Computed values

Within r²SCAN-L, an indium atom occupying an aluminum lattice site (In_{Al}) (site 1 of 3) in Cu4ZnAl3 (space group Pmma, No. 51) (1-in-12 replacement) (remark: doubtful: it includes the strain energy of another functional's geometry) is found to have a ΔE_sub of 0.95 eV.
an In4PAs2Sb(100) slab (space group I-42m, No. 121) (9.2 Å thin film) was studied in r²SCAN, where its ⟨dNN⟩ equals 2.617 Å, its film thickness t from the outermost nuclear positions equals 6.788 Å and its shortest interatomic distance equals 2.533 Å.
A neutral vacant oxygen site (Va_{O}) (site 4 of 4) in TiHf2NbO8 (space group P1, No. 1) (36-atom supercell, referenced to the pure elements) was studied in HSE (remark: doubtful: it includes the strain energy of another functional's geometry), where its defect formation energy equals 6.02 eV.
a Pb4SnS5(010) slab (space group C2/m, No. 12) (8.3 Å thin film) was studied in GGA-PBEsol, where its ionization potential equals 4.44 eV.